First-principles data

compound, system, method, remark, signed vertical distance of Ta above the clean slab's top atoms [Å], displacement Δr of Ta from its nominal lattice site [Å], d_min(Ta–N) [Å], distance d(Ta–Ta) to the nearest Ta [Å], atoms-in-molecules (AIM) charge of tantalum [e], maximum relaxation distance of any host atom [Å]
substitutional Ta replacing one N atom at a depth of 2.4 Å beneath the N-terminated ε-TaN(10-11) surface, optimized geometry has Ta off its nominal site, rev-vdW-DF2, "metastable, as a structure with a displaced host atom lies over 1 eV lower", -1.11, 1.35, 2.14, 2.43, 0.65, 1.18